unsupported 8-cation-layer HfO2 (110) slab cleaved from the monoclinic P21/c phase, +1.5% in-plane biaxial strain, unpassivated by HSE06 on r2SCAN+rVV10 geometries (remark: not checked against measurements; the k-mesh can miss a band edge) => E_ea relative to the bulk conduction-band edge (mean of both sides) 1.19 eV
unsupported 6-cation-layer (010) slab cleaved from ferroelectric o-ZrO2 (Pca21), polar along c, each face carrying 2 NH3 per 27 Å² surface cell by HSE06 on r2SCAN+rVV10 geometries (remark: not checked against measurements; sensitive to the arrangement of H; the k-mesh can miss a band edge) => E_ea relative to the bulk conduction-band edge (mean of both sides) 0.53 eV
unsupported 6-cation-layer (110) slab cleaved from ferroelectric o-Hf0.5Zr0.5O2 (Pca21), P_s along c, interleaved Hf and Zr atomic layers, nothing adsorbed by r2SCAN+rVV10 (remark: not checked against measurements; the k-mesh can miss a band edge) => E_ea relative to the bulk conduction-band edge (mean of both sides) 1.58 eV